Simulation summary

SCAN+rVV10 run on BaSrSe2O6 (space group R-3, No. 148) finished: formation energy = -2.07 eV/atom
DFT-LDA run on ScCu2In3 (space group P6/mmm, No. 191) (remark: doubtful: it includes the strain energy of another functional's geometry) finished: formation energy = -0.01 eV/atom